Crystal, Method, Remark, Computed energy gap of the insulator [eV]
a-Lu2O3/Ga2AsSb, dielectric-dependent PBE0, a learned potential made the glass; this method failed its lab check, 5.494